O1 Zn1 (space group P3m1, no. 156), uniaxial strain ε = -2.4% along [11-20] by DFT-LDA -> mean electron mass 0.15 m_e; vs experiment: unstrained O1 Zn1 (phase not stated): electron mass = 0.27 m_e (4 K)
C10H14O4Pt (space group P-1), -2.4% biaxial strain in the (001) plane by r²SCAN+D3(BJ) -> mean electron mass 2.28 m_e
Be1 Hg1 Se3 Zn1 (space group Cm, no. 8) by DFT (PBEsol) -> mean electron mass 0.10 m_e
O8 Si1 Sn3 (space group C222, no. 21) by HSE06 hybrid DFT -> mean electron mass 0.29 m_e
Cd3Sn2SeTe4 (space group Cm), on the lattice of Pb3Sn2SeTe4 by DFT (PBEsol) (remark: doubtful: the gap is so narrow that the bands may be inverted) -> mean electron mass 0.27 m_e
urea phase I (CH4N2O), pressure: 1 GPa by MGGAC -> mean electron mass 0.75 m_e
Pb2CaB6O12 (space group R-3), -2.25% biaxial strain in the (0001) plane, other dimensions held by MS-PBEl -> mean electron mass 2.29 m_e
Br6 Hf1 Sn1 (space group C2/m, no. 12) by TASK (remark: doubtful) -> mean electron mass 1.15 m_e
InS (space group Pnnm), +3% uniaxial strain along [100] by TASK -> mean electron mass 0.73 m_e; vs experiment: unstrained InS (orthorhombic, Pnnm): electron mass = 0.4 m_e
Br2 Ge1 I1 (space group C2/m, no. 12), pressure: 2 GPa by DFT-LDA -> mean electron mass 0.73 m_e
Mo2 Re1 Te8 V1 (space group Imm2, no. 44) by r²SCAN+rVV10 -> mean electron mass 1.00 m_e
Cl1 F1 Na1 (space group I4/mmm, no. 139) by WC -> mean electron mass 0.93 m_e
In1 O1 P1 (space group C2/m, no. 12) by rev-vdW-DF2 -> mean electron mass 0.22 m_e
Hg1 S1 Se1 Zn1 (space group P3m1, no. 156), (10-10)-plane biaxial strain: -4.5% by HSE06 hybrid DFT -> mean electron mass 0.11 m_e
P1 Sb1 Si1 Zn1 (space group Cc, no. 9), using the ZnSiPAs cell parameters by DFT (PBEsol) -> mean electron mass 0.33 m_e
C10H8P3O6V (space group C2, no. 5) by HSE06+D3(BJ) (remark: doubtful) -> mean electron mass 2.58 m_e
C2H12B2N2 (space group P21/c, no. 14) by optB88-vdW (remark: doubtful) -> mean electron mass 1.35 m_e
NaSrHgBi (space group F-43m), -4.5% biaxial strain in the (001) plane, other dimensions held by DFT-LDA (remark: doubtful: the gap is so narrow that the bands may be inverted) -> mean electron mass 0.21 m_e
Pb3 S1 Se1 Te1 (space group C2/m, no. 12), (100)-plane biaxial strain: +1.2% by DFT-LDA -> mean electron mass 0.12 m_e
Cu2 O3 S1 (space group P21/c, no. 14), (010)-plane biaxial strain: +1.6% by r²SCAN-L -> mean electron mass 2.02 m_e
Cs2LiInCl6 (space group Fm-3m), on the lattice of Cs2LiFeCl6 by WC -> mean electron mass 0.48 m_e
Cs4Au2PSb (space group Amm2) by TM -> mean electron mass 0.42 m_e
Cl7 F1 Ge2 Ti1 (space group Cm, no. 8) by rev-vdW-DF2 (remark: doubtful) -> mean electron mass 1.91 m_e
In1 Li1 Nb1 Rh1 (space group F-43m, no. 216) by MS0 -> mean electron mass 0.34 m_e
Be1 Cu1 Ga1 Se3 (space group Cc, no. 9), (001)-plane biaxial strain: -1% by GLLB-SC -> mean electron mass 0.16 m_e
As2 Br2 Mo1 W1 (space group P3m1, no. 156), (0001)-plane biaxial strain: +2% by TASK -> mean electron mass 0.69 m_e
Mg2 O6 Ti1 Zr1 (space group R3, no. 146), (11-20)-plane biaxial strain: +1.2% by DFT (PBEsol) (remark: doubtful) -> mean electron mass 3.49 m_e
scheelite-type YVO4 (space group I41/a), -4.5% uniaxial strain along [001] by TM (remark: doubtful) -> mean electron mass 3.28 m_e
Mg1 Pb4 S3 Se2 (space group I4mm, no. 107), applied [100]–[001] shear of +3% by AM05 (remark: doubtful: the cells may differ in a second way, such as a distortion that only some of them made, so their differences needn't come from the stated change) -> mean electron mass 0.34 m_e
As2 Ca2 Sr1 (space group P-3m1, no. 164) by DFT (PBEsol) -> mean electron mass 0.66 m_e
C20H16Br2 (space group P-1, no. 2), pressure: 6 GPa by rVV10 (remark: doubtful: the cell isn't fully relaxed) -> mean electron mass 1.16 m_e
Ag1 F4 Li3 Sr4 Te4 (space group I-42m, no. 121), uniaxial strain ∥ [110]: -3%, transverse dimensions constant by r2SCAN meta-GGA -> mean electron mass 0.37 m_e